First-principles data

Ag6IrF12 [R-3] by DFT-r2SCAN → phonon band centre 193 1/cm, Debye temperature from the mean lattice vibrational frequency 370 K, largest phonon DOS gap 84 1/cm, zero-point energy 35.9 meV per atom, constant-volume specific heat capacity at 298 K 0.403 J/g·K